formula, space group, theory, shear modulus (Hill average) [GPa], Young's modulus (Hill average) [GPa], Poisson's ratio (Hill average), longitudinal speed of sound in a polycrystal [km/s], transverse speed of sound in a polycrystal [km/s], elastic Debye temperature [K]
ordered AgAl0.5Ga0.5SeTe, C2, PET-MAD-S 1.6 (machine-learned potential), 15.05, 40.82, 0.356, 3.517, 1.661, 184.1